Computed values

Task: estimate the HSE06 result for a (100) surface slab of CuAg2Mg (~10 Å thick ({110} of the parent tetragonal lattice), outermost Ag replaced by Pd) (remark: doubtful).
Answer: electronic density of states near the Fermi level (within about 0.2 eV) 0.220 states/eV per atom

Q: What does PBEsol give for the (10-10) facet of Zn2AuY3 [P-3m1] (d_slab = 13.0 Å)?
A: The electronic density of states near the Fermi level (within about 0.2 eV) is 0.935 states/eV per atom.

Q: What does PBEsol give for the (110) facet of Ag4Au5Ge [P4/mmm] (d_slab = 8.2 Å)?
A: The electronic density of states near the Fermi level (within about 0.2 eV) is 0.348 states/eV per atom.

Task: estimate the r2SCAN+SOC result for AlLa2Mg [Fm-3m].
Answer: electronic density of states near the Fermi level (within about 0.2 eV) 0.763 states/eV per atom and mean Fermi speed 2.621 10⁵ m/s

Q: What does LDA give for the (10-11) facet of Al4Cu [R-3m] (d_slab = 7.3 Å) (remark: doubtful)?
A: The electronic density of states near the Fermi level (within about 0.2 eV) is 0.325 states/eV per atom.

Task: estimate the r2SCAN result for the (100) facet of Ir2Ti [Cmmm] (d_slab = 3.8 Å).
Answer: electronic density of states near the Fermi level (within about 0.2 eV) 1.282 states/eV per atom

Task: estimate the PBEsol result for the (100) facet of Co2CaSiP [I4mm] (d_slab = 7.6 Å).
Answer: electronic density of states near the Fermi level (within about 0.2 eV) 0.789 states/eV per atom

Task: estimate the PBEsol result for the (10-10) facet of W2Nb [P-3m1] (d_slab = 7.8 Å).
Answer: electronic density of states near the Fermi level (within about 0.2 eV) 0.886 states/eV per atom

Task: estimate the PBEsol result for the (010) surface of La6SbTe3S2 [C2/m] (13.0 Å film).
Answer: electronic density of states near the Fermi level (within about 0.2 eV) 0.546 states/eV per atom

Q: What does PBEsol give for the (101) facet of In4Ba9 [I4/m] (d_slab = 10.8 Å)?
A: The electronic density of states near the Fermi level (within about 0.2 eV) is 0.986 states/eV per atom.

Q: What does HSE06 give for GaCo8 [I4/mmm]?
A: The electronic density of states near the Fermi level (within about 0.2 eV) is 0.391 states/eV per atom, the spin polarization near the Fermi level is -43.93 % and the maximum local spin moment is 1.880 Bohr magnetons.

Q: What does BLYP give for the (100) facet of Al8Mo2W [C2/m] (d_slab = 13.5 Å)?
A: The electronic density of states near the Fermi level (within about 0.2 eV) is 0.455 states/eV per atom.

Task: estimate the r2SCAN result for Ga2Mg [P6_3/mmc].
Answer: electronic density of states near the Fermi level (within about 0.2 eV) 0.228 states/eV per atom

Q: What does MS-PBEl give for the (11-20) facet of PdSrP [P-6m2] (d_slab = 8.2 Å)?
A: The electronic density of states near the Fermi level (within about 0.2 eV) is 0.624 states/eV per atom.

Q: What does PBEsol give for the (10-10) facet of PdIr2Cr [R-3m] (d_slab = 7.7 Å)?
A: The electronic density of states near the Fermi level (within about 0.2 eV) is 1.030 states/eV per atom.

Q: What does HSE06 give for the (001) facet of CoMoGe [Pnma] (d_slab = 10.4 Å)?
A: The electronic density of states near the Fermi level (within about 0.2 eV) is 0.603 states/eV per atom.

Task: estimate the r2SCAN result for the (10-10) surface of kotulskite (PdTe) [P63/mmc] (7.2 Å film).
Answer: electronic density of states near the Fermi level (within about 0.2 eV) 0.497 states/eV per atom

Task: estimate the mBEEF result for the (11-20) surface of TaNb3C2N2 [P-6m2] (7.5 Å film).
Answer: electronic density of states near the Fermi level (within about 0.2 eV) 0.595 states/eV per atom

Task: estimate the r2SCAN result for the (100) facet of InAu2 [Cmc2_1] (d_slab = 8.8 Å) (remark: doubtful: the cells may differ in a second way, such as a distortion that only some of them made, so their differences needn't come from the stated change).
Answer: electronic density of states near the Fermi level (within about 0.2 eV) 0.388 states/eV per atom

Task: estimate the HSE06 result for the (100) facet of Nb2HfCN2 [I4mm] (d_slab = 9.4 Å).
Answer: electronic density of states near the Fermi level (within about 0.2 eV) 0.242 states/eV per atom

Task: estimate the r2SCAN result for a (100) film of La3B2N4 (about 7 Å thick, with Ce for the outermost La).
Answer: electronic density of states near the Fermi level (within about 0.2 eV) 0.283 states/eV per atom, spin polarization near the Fermi level 41.66 % and maximum local spin moment 0.682 Bohr magnetons

Q: What does HSE12s give for Ga2Zn2MgBa [P-3m1]?
A: The electronic density of states near the Fermi level (within about 0.2 eV) is 0.388 states/eV per atom.

Q: What does optB88-vdW give for the (110) facet of LaMg8 [I4/mmm] (d_slab = 6.8 Å)?
A: The electronic density of states near the Fermi level (within about 0.2 eV) is 0.528 states/eV per atom.

Q: What does HSE06 give for the (100) facet of Nb2Se [C2/m] (d_slab = 13.9 Å)?
A: The electronic density of states near the Fermi level (within about 0.2 eV) is 0.350 states/eV per atom.

Q: What does HSE06 give for the (0001) facet of Co [P6/mmm] (d_slab = 8.8 Å) (remark: doubtful: the run may have ended in a false, metastable or unconverged electronic or spin state)?
A: The electronic density of states near the Fermi level (within about 0.2 eV) is 0.170 states/eV per atom, the spin polarization near the Fermi level is 16.18 % and the maximum local spin moment is 2.177 Bohr magnetons.

Q: What does PBEsol give for the (001) surface of Ag8Cu [P-1] (6.1 Å film)?
A: The electronic density of states near the Fermi level (within about 0.2 eV) is 0.306 states/eV per atom.

Task: estimate the LDA result for the (010) facet of Ga2Co [Cmcm] (d_slab = 12.6 Å).
Answer: electronic density of states near the Fermi level (within about 0.2 eV) 0.442 states/eV per atom

Q: What does MGGAC give for the (001) facet of RhIrLa2B2N2 [P-4m2] (d_slab = 22.5 Å)?
A: The electronic density of states near the Fermi level (within about 0.2 eV) is 0.217 states/eV per atom.

Task: estimate the rVV10 result for a freestanding sheet of CoMnO4 [C2/m] (3-layer slab) (remark: doubtful).
Answer: electronic density of states near the Fermi level (within about 0.2 eV) 0.446 states/eV per atom, spin polarization near the Fermi level 95.75 % and maximum local spin moment 2.496 Bohr magnetons

Task: estimate the r2SCAN+D3(BJ) result for the (110) facet of Cu7Ag [P4/mmm] (d_slab = 5.5 Å) (remark: doubtful).
Answer: electronic density of states near the Fermi level (within about 0.2 eV) 0.301 states/eV per atom

Q: What does r2SCAN+rVV10 give for the (010) facet of GaNi4Ta [C2/m] (d_slab = 11.7 Å)?
A: The electronic density of states near the Fermi level (within about 0.2 eV) is 0.658 states/eV per atom.

Q: What does BEEF-vdW give for the (110) facet of Heusler GaNi2Sc (d_slab = 10.5 Å)?
A: The electronic density of states near the Fermi level (within about 0.2 eV) is 0.685 states/eV per atom.